Simulation summary

compound	symmetry	system	functional	density of electronic states g(E) within roughly 0.4 eV on either side of the Fermi level [states/eV per atom]
tetragonal intermetallic Mg5IrPt4	P4/mmm	neutral antisite magnesium on the platinum sublattice (Mg_Pt) (next to 8 Mg and 6 Pt), calculated in a cell of 40 atoms	mBEEF	0.357